{"compound": "amorphous In-Zn oxide (In:Zn = 2:1)", "system": "O atom (bonded to 1 In and 2 Zn; 2.88 Å from the defect) at an O vacancy holding two H (charge 0; as two H on metals; the missing O was bonded to 4 In; nearest metals In at 2.1 Å, In at 2.3 Å, In at 2.4 Å, In at 2.8 Å and Zn at 3.7 Å)", "method": "HSE06 on r2SCAN geometries", "remark": "such values missed their lab check; a learned potential made the glass", "NQCC C_Q for ¹⁷O [MHz]": 4.65}
{"compound": "α-cristobalite SiO2(101) with a single-silanol surface concentration of 4.9 × 10¹⁴ cm⁻²", "system": "reaction O-H* + GaCl3 → O-GaCl2* + HCl (first ligand exchange), in-plane supercell area of 1.63 nm²", "method": "r2SCAN+rVV10", "TS bond length of the new H-Cl bond [angstrom]": 1.50, "TS bond length of the new Ga-O bond [angstrom]": 1.91, "saddle-point distance R(O···H) of the bond broken in the reaction [angstrom]": 1.26, "saddle-point distance R(Ga···Cl) of the bond broken in the reaction [angstrom]": 2.66, "lower bound for the imaginary frequency ν‡ at the saddle point [cm⁻¹]": 400}
{"compound": "gas-phase dissociative ionization e⁻ + Zr(OMe)3(OSiMe3) → Zr(OMe)2(OSiMe3)⁺ (rearranged) + OCH3 + 2 e⁻", "method": "B2GP-PLYP-D3(BJ)//ωB97X-D3(BJ)", "remark": "not checked against measurements", "thermodynamic threshold energy at 0 K [eV]": 10.54}
{"compound": "Mn at the Mo(110)/Ti(0001) coincidence interface", "system": "solute coverage 1 atom per 1.05 nm², 15:14 coincidence cell, 0.4° rotation, Ti strained 1.4% and -0.6%", "method": "DFT (r2SCAN)", "remark": "this method missed its lab check; an idealized interface, with no sites tried inside the Ti; the partner has distorted; the host has moments that may be an artifact", "ΔW_sep per solute atom (Rice-Wang), solute on the Ti fracture surface, negative for embrittlement [eV]": 0.96, "W_sep(segregated) − W_sep(clean), solute on the Ti free surface [J/m²]": 0.15}
{"compound": "adsorbed CH2N → adsorbed CH2 + adsorbed N on η2-CuAl(001) with Al/Cu termination, lattice axes labelled so that b < c < a", "method": "optB88-vdW//rev-vdW-DF2", "remark": "the same calculation in rev-vdW-DF2 missed its lab check; a structure isn't fully relaxed", "reaction barrier measured from the adsorbed reactant [eV]": 1.84}
{"compound": "ZnInGaO4", "space_group": "R3m", "system": "Na on In's site, ordered model, neutral, 1e20 defects/cm³", "method": "PBEsol (partly with r2SCAN force constants) + T-matrix and Boltzmann transport", "remark": "the same calculation in r2SCAN missed its lab check; the real, disordered material conducts heat much less well", "lattice thermal conductivity perpendicular to the c axis at 300 K [W m⁻¹ K⁻¹]": 16.5, "phonon thermal conductivity parallel to the c-axis at T = 300 K [W m⁻¹ K⁻¹]": 12.3}
{"compound": "β-Si3N4(0001) with 6.0 NH2 and 6.0 NH per nm²", "system": "etch step (*N)2(*NH)SiF + HCl(g) → (*N)2SiClF···*NH2 (HCl adding across the Si-N back bond (to *NH)), 1.50 nm² cell", "method": "HSE06-D3(BJ)//r2SCAN+rVV10", "remark": "not checked against measurements; a proton is already shared or passed in the adsorbed state", "pre-reaction adsorption energy, negative for a bound state [eV]": -1.13}
{"compound": "o-HfO2", "space_group": "Pca21", "system": "silicon substitutional on hafnium neighboring a titanium substitutional on hafnium, charge -3, spin 3/2, about C1 symmetry, nucleus: O with 3 Hf at 2.08 to 2.14 Å, 5.76 Å from the atom with the most spin", "method": "PBEsol on HSE06 geometries", "remark": "a state with opposed spins is lower; the ground state is unsure; the electron may be partly the host's own", "isotropic ¹⁷O hyperfine constant A_iso [MHz]": -13.6, "anisotropic part b of the ¹⁷O hyperfine interaction (A∥ = a_iso + 2b) [MHz]": -1.33, "nuclear quadrupole coupling constant of ¹⁷O [MHz]": -1.15, "atomic spin population (Voronoi partitioning) [electrons]": 0.048}
{"compound": "the reaction HCOOH* → HCO* + OH* on Rh(111) precovered with 1.3 hfac per nm²", "system": "1.57 nm² cell, hfac: hexafluoroacetylacetonate", "method": "rev-vdW-DF2", "remark": "the barrier may be too high, as the path starts above the reactants' lowest state", "C–O distance in the transition state, breaking bond [angstrom]": 2.02, "TS imaginary mode frequency with a frozen slab (absolute value) [cm⁻¹]": 266, "net Bader charge of the adsorbate at the transition state [e]": -0.48, "zero-point energy correction to the forward activation energy [eV]": -0.08}
{"compound": "cubic C", "space_group": "Fd-3m", "system": "sulfur at a substitutional site, charge +1, spin 1/2, about C3v symmetry, nucleus: C with 3 C at 1.52 to 1.53 Å and 1 S at 1.82 Å, 1.82 Å from the atom with the most spin", "method": "hybrid DFT (HSE06)", "smallest-magnitude principal value of the ¹³C hyperfine tensor [MHz]": 170, "principal ¹³C hyperfine coupling constant of intermediate magnitude [MHz]": 170, "largest-magnitude principal value of the ¹³C hyperfine tensor [MHz]": 220, "core spin-polarisation contribution to the ¹³C Fermi contact term [MHz]": -16.5}
{"compound": "AsGa", "space_group": "F-43m", "system": "ordered alloy with Sb substituting for 1 of 8 As atoms, neutral Ga8As7Sb supercell, space group F-43m, uniaxial tension along [111], all other stress components relaxed", "method": "RPBE", "remark": "not checked against measurements; earlier instabilities weren't tested", "ideal tensile strength (ITS, first local maximum in true stress) [GPa]": 8.88, "critical engineering strain εc at peak tensile stress [%]": 13.8, "change in ideal tensile strength relative to the pure host [%]": -7.2}
{"compound": "monoclinic ZrO2", "space_group": "P21/c", "system": "Al on Zr's site next to N on O's site, charge +1, spin 1/2, on the O site with 3 Zr at a mean 2.09 Å, about C1 symmetry, nucleus: Zr with 6 O at 2.03 to 2.30 Å and 1 N at 2.24 Å, 2.24 Å from the atom with the most spin", "method": "hybrid DFT (HSE06)", "remark": "this charge is never the stable one; the isotropic part is numerically unsure by about 3 MHz; the isotropic part lacks core polarization", "A(⁹¹Zr) principal value (smallest in magnitude) [MHz]": 7.05, "intermediate-magnitude principal value of the ⁹¹Zr hyperfine tensor [MHz]": 7.46, "⁹¹Zr principal hyperfine coupling constant of largest magnitude [MHz]": 9.10}
{"compound": "bare (0001)-oriented Ru", "system": "band of the rock of CH3 bonded to C (mixed with the C-C stretch of CH3 bonded to C; the 3rd highest in wavenumber of 5 such; 4 modes per cell) at the reacting site after the step SiH3(NiPr2) → SiH3* + NiPr2*, in-plane cell area of 1.0 nm²", "method": "DFT (PBEsol)", "remark": "such values missed their lab check in r2SCAN+rVV10; the product may have lower forms", "intensity-weighted harmonic frequency ΣI_iω_i/ΣI_i [cm⁻¹]": 864}
{"compound": "dimerized (100) surface of Si0.5Ge0.5 with (2×1) periodicity and one hydrogen atom adsorbed on each dimer atom", "system": "Zn atom (in C2H5Zn; bonded to C, and to Si of the surface) of the adsorbed product of the step Si-H* + ZnEt2 → Si-ZnEt* + C2H6, adsorbed at a surface density of 0.82 × 10¹⁴ per cm²", "method": "PBEsol ΔSCF on r2SCAN+rVV10 geometries", "remark": "not checked against measurements; one random arrangement of the alloy; the product may have lower forms", "Zn 2p3/2 core-level shift vs. Zn bonded to 2 C in gas-phase diethylzinc [eV]": -1.40}
{"compound": "bixbyite In2O3", "system": "technetium substitutional on indium, In site, CN = 6 (O), d_avg = 2.19 Å, M = 1 μB (q = +3), 2 μB (q = +2)", "method": "DD-r2SCAN", "remark": "such values missed their lab check", "Franck–Condon energy EFC in final charge state +3, from the ground-state geometry of initial charge state +2 [eV]": 0.99, "Huang–Rhys factor S for relaxation in charge state +3 from the geometry of charge state +2": 24, "effective harmonic phonon energy of the q = +3 potential energy curve in the +3/+2 configuration coordinate diagram [meV]": 37, "Franck–Condon energy EFC in final charge state +2, from the ground-state geometry of initial charge state +3 [eV]": 1.09, "Huang–Rhys factor S for relaxation in charge state +2 from the geometry of charge state +3": 28, "effective harmonic phonon energy of the q = +2 potential energy curve in the +3/+2 configuration coordinate diagram [meV]": 35}
{"compound": "Si2Cl6* on Si-terminated C54-TiSi2(111) with 3.7 preadsorbed N(CH3)2* per nm²", "system": "in-plane cell area 1.36 nm²", "method": "rev-vdW-DF2", "intramolecular Cl–Si bond length of the adsorbed species [angstrom]": 2.05, "Si-Si bond length of the adsorbed species [angstrom]": 2.34}
{"compound": "formation of WHF(CO)5 from W(CO)5 and HF by gas-phase oxidative addition", "method": "CCSD(T)//ωB97X-D3(BJ)", "remark": "the same calculation in ωB97M-V missed its lab check on transition metals' reaction enthalpies; the path may end in a higher isomer of the product", "ΔrH(298 K) [kJ mol⁻¹]": -64.6}
{"compound": "cubic Dy2O3", "system": "interstitial potassium", "method": "hybrid DFT (HSE06)", "remark": "a lower state may be missing; the carriers may be the host's own; the host's gap may be too narrow; this method missed its lab check; 4f levels left out", "(1+/0) level relative to the valence band maximum [eV]": 4.71, "(1+/0) level's depth below the conduction band minimum [eV]": 0.75}
{"compound": "In-doped antipolar orthorhombic Pbca HfO2 with 6.25% In on the cation sites and 1.56% charge-compensating O vacancies on the O sites", "system": "on a (001) polar-phase template at -2% epitaxial strain, in its own energetically favored orientation, one Hf30In2O63 quasirandom configuration", "method": "DFT (r2SCAN)", "remark": "not checked against measurements", "smallest pseudocubic lattice constant [angstrom]": 4.939, "intermediate pseudocubic lattice constant [angstrom]": 5.143, "longest cell edge in the pseudocubic setting [angstrom]": 5.246}
{"compound": "monatomic nitrogen adsorbed on the (110) facet of Mo after adsorption of ethyl-Cp groups to an areal density of 2.3 nm⁻²", "system": "in-plane cell area 1.75 nm²", "method": "rev-vdW-DF2", "closest N(ads)–Mo(surf) contact [angstrom]": 1.95}
{"compound": "TaCl4(NiPr2)(g) dissociating to TaCl4(g) and NiPr2(g)", "method": "ωB97M-V//ωB97X-D3(BJ)", "remark": "not checked against measurements", "bond strength (BDE, 0 K) [eV]": 3.20}
{"compound": "surface dissociation step CH3CCH2* + * → CH3CCH* + H* on Si/Ti-terminated Ti5Si3(0001)", "method": "harmonic transition-state theory on rev-vdW-DF2", "remark": "this method missed its lab check on barriers; the program warned about an electronic state; no saddle, as the path falls straight to the products", "log10 of the reverse rate coefficient in s⁻¹ per surface site at 300 °C, for unit coverages of the reacting species": -3.9}
{"compound": "(2×1)-reconstructed Si(100) surface with one Si–OH and one Si–H per dimer, all Si–OH on the same side of the row", "system": "surface O atom (bonded to Si, and to Ga of the adsorbate; level with the adsorbate-free surface's top heavy atom) beside the adsorbed product of the step O-H* + GaMe3 → O-GaMe2* + CH4, adsorbed at a surface density of 0.85 × 10¹⁴ per cm²", "method": "HSE06 ΔSCF on r2SCAN+rVV10 geometries", "remark": "its lab check passed, but had no case like this; the surface is metastable, as it has a lower form; the product may have lower forms", "O 1s BE (vs. E_vac of the adsorbate-free surface, one-point calibration to experiment) [eV]": 534.56}
{"compound": "the reaction CH2C(C)CH2* → CH2C(C)CH* + H* on Al/Ru-terminated RuAl(110)", "method": "harmonic transition-state theory on RPBE//rev-vdW-DF2", "log10 of the forward rate coefficient in s⁻¹ at 200 °C": 6.4, "log10 of the forward rate coefficient in s⁻¹ at 300 °C": 7.5, "log10 of the forward rate coefficient in s⁻¹ at 400 °C": 8.4, "log10 of the reverse rate coefficient in s⁻¹ per surface site at 300 °C, for unit coverages of the reacting species": 6.9}
{"compound": "the reaction cyclo[CH2CH2CH2CHCH]* → cyclo[CH2CH2CHCHCH]* + H* on Al-terminated NiAl(100)", "method": "harmonic transition-state theory on r2SCAN+rVV10//rev-vdW-DF2", "remark": "the same calculation in rev-vdW-DF2 missed its lab check on barriers", "log10 of the forward rate coefficient in s⁻¹ at 200 °C": 4.8, "log10 of the forward rate coefficient in s⁻¹ at 300 °C": 6.3, "log10 of the forward rate coefficient in s⁻¹ at 400 °C": 7.3, "log10 of the reverse rate coefficient in s⁻¹ per surface site at 300 °C, for unit coverages of the reacting species": 2.4, "log10 of the reaction probability per gas-surface collision at 300 °C": 0.0}
{"compound": "hydroxylated anatase TiO2(001), with 4.7 terminal OH per nm²", "system": "surface O atom (bonded to Ti, and to Ti of the adsorbate; 0.1 Å below the adsorbate-free surface's top heavy atom) beside the adsorbed product of the step O-TiI3* + H2O → O-TiI2(OH)* + HI (earlier: TiI4 binds at O-H and loses I as HI), coverage 0.78 per nm²", "method": "r2SCAN+rVV10", "remark": "the real surface's full reconstruction is left out; the product may have lower forms", "bonded O–Ti distance [angstrom]": 1.82, "surface–adsorbate O–Ti bond length [angstrom]": 1.76}
{"compound": "transition state of the gas-phase protolysis CrO2Cl2 + CH3CH(CH3)OH → CrO2(CH3CH(CH3)O)Cl + HCl", "system": "on the S = 0 spin surface", "method": "ωB97X-D3(BJ)", "bond-forming H···Cl distance [angstrom]": 1.55, "MBO of the forming H–Cl bond": 0.52}
{"compound": "OZn", "system": "silver substitutional on zinc neighboring interstitial lithium, charge 0, Cs symmetry, local vibrational mode: the 6th highest of 6, mostly of atoms other than the defect's Li, in a phonon gap", "method": "DFT (r2SCAN)", "fraction of the mode's kinetic energy on one O atom 1.82 Å from the defect Li atom": 0.41, "normalised kinetic energy distribution (KED) weight of the O atom contributing more to the mode out of 2 nearby": 0.18, "mode kinetic energy fraction on the smaller contributor of 2 nearby O atoms": 0.08, "fraction of the mode's kinetic energy on a Zn atom 2.49 Å from the defect's Li atom": 0.06, "fraction of the mode's kinetic energy on a Zn atom 2.43 Å from the defect's Li atom": 0.06, "KE(defect Li)/KE(mode)": 0.03}
{"compound": "amorphous In-Ga oxide (In:Ga = 2:1)", "system": "In atom (bonded to 4 O; 2.97 Å from the defect) at an O vacancy (charge +2; the missing O was bonded to 4 In; nearest metals In at 2.3 Å, In at 2.4 Å, In at 2.5 Å, In at 2.8 Å and In at 3.0 Å)", "method": "DFT (r2SCAN)", "remark": "such values missed their lab check, which had only other elements; a learned potential made the glass", "¹¹⁵In nuclear quadrupole coupling constant (C_Q) [MHz]": 246, "asymmetry parameter η of the electric field gradient tensor": 0.57}
{"compound": "In-Ga-Zn oxide (amorphous, 1:3:6 metal atomic ratio)", "system": "O atom (bonded to 2 Ga and 1 Zn; 3.69 Å from the defect) at an O vacancy holding two H (charge +2; as one H on metal and a hydroxyl; the missing O was bonded to 4 Zn; nearest metals Zn at 1.8 Å, Zn at 2.1 Å, Zn at 2.7 Å, Zn at 2.9 Å and Ga at 3.5 Å)", "method": "DFT (r2SCAN)", "remark": "such values missed their lab check; a learned potential made the glass", "NQCC C_Q for ¹⁷O [MHz]": 5.21, "asymmetry parameter η of the electric field gradient tensor": 0.50}
{"compound": "Al3Zr", "space_group": "I4/mmm", "system": "free-standing 0.71 nm thick (110) film, D023 structure, 5 atomic layers, both faces Al-terminated, 300 K, current along [1-10]", "method": "RPBE on rescaled r2SCAN geometries", "remark": "not checked against measurements", "width-normalised ballistic conductance for a chemical potential shift of -0.2 eV [G₀/nm]": 5.11, "width-normalised ballistic conductance for a chemical potential shift of -0.1 eV [G₀/nm]": 4.86, "width-normalised ballistic conductance for a chemical potential shift of +0.1 eV [G₀/nm]": 3.28, "width-normalised ballistic conductance for a chemical potential shift of +0.2 eV [G₀/nm]": 2.45}
{"compound": "hydrogen interstitial defect in a-Sn-Zn-O, Sn/Zn = 1/2", "system": "H attached to Zn (1.59 Å) and a second Zn (1.68 Å), 2.61 Å from the closest O, charge state q = -1", "method": "DFT (r2SCAN)", "remark": "a learned potential made the glass; this method's wavenumbers just missed their lab check", "highest harmonic vibrational frequency of H [cm⁻¹]": 1761, "Bader net charge on hydrogen [e]": -0.40}